Formula, Method, Remark, Bond dissociation energy D_0 [eV]
gas-phase dissociation AlCl(NHMe) → Al(NHMe) + Cl, r2SCAN-D4//ωB97X-D3(BJ), not checked against measurements, 3.66
gas-phase dissociation MgH(NMe2) → MgH + NMe2, CCSD(T)//ωB97X-D3(BJ), not checked against measurements, 3.02